DFT results

Crystal	Space group	Functional	Remark	Energy of formation [eV/atom]
TaMoN$_2$	Pmma, No. 51	MACE-MPA-0 (machine-learned potential)	-	-0.69
Cd$_5$S$_3$Te$_2$	I$\bar{4}$m2, No. 119	r2SCAN meta-GGA	-	-0.69
Hf3TiC4	P4/mmm	WC	-	-0.94
CsSn$_2$F$_5$	I4/mmm, No. 139	rev-vdW-DF2	-	-2.54
CaPdO3	P63mc	GGA-PBEsol	-	-1.43
SnPtS2Te2	P2/m	DFT-LDA	doubtful: it relaxed to a cell whose proportions differ from the given one's by over 8%	-0.39
Mn$_6$FeCoNi$_4$	I4/mmm, No. 139	AM05	doubtful: it includes the strain energy of another functional's geometry	0.09
Sr$_3$Bi$_2$ (tristrontium dibismuthide)	P$\bar{3}$m1, No. 164	r²SCAN+D4	doubtful: it includes the strain energy of another functional's geometry	-1.08